Computed values

| crystal | symmetry | system | theory | remark | result |
|---|---|---|---|---|---|
| bixbyite indium sesquioxide | #206 | Fe atom occupying an In lattice site (Fe<sub>In</sub>), charge +2, spin 3/2, on the In site with 6 O at a mean 2.18 Å, about S6 symmetry, nucleus: Fe with 6 O at 1.91 Å, part of the defect and with the most spin | HSE06 hybrid DFT | - | net spin on the atom (in its Voronoi cell) 3.246 electrons; net s spin on the atom (in its PAW sphere) 0.021 electrons; net p spin on the atom (in its PAW sphere) 0.037 electrons; net d spin on the atom (in its PAW sphere) 3.168 electrons |
| gaseous VF4 | - | - | PBE0-D3(BJ) | - | dipole moment 0.00 D; HOMO energy -8.68 eV; calculated HOMO-LUMO gap 4.17 eV; zero-point energy 23.6 kJ/mol; standard entropy at 298 K 330 J/(mol K); harmonic wavenumber of the strongest infrared band 822 cm-1 |
| interstitial O atom in the vicinity of the a-HfO<sub>2</sub>/a-SiO<sub>2</sub> interface | - | 0.7 Å from interface 2 in the amorphous SiO<sub>2</sub> layer, with 1 Hf and 1 Si nearest neighbors at charge 0 versus 2 Hf and 1 Si at charge -2 | HSE06 hybrid DFT | one site in one model; shallow levels aren't counted; the defect moves or rebonds away from this site; its depth differs with its charge | stable charge with the Fermi level at the VBM of amorphous HfO2 0.00 e; stable charge with the Fermi level at the CBM of amorphous HfO2 -2 e |
| Al(N(CH3)2)I adsorbed on Al-terminated θ-CuAl2(001) | - | - | r2SCAN+rVV10//rev-vdW-DF2 | the same calculation in rev-vdW-DF2 missed its lab check | formation energy (against Al(s), CH4(g), NH3(g), HI(g) and H2(g)) -1.05 eV |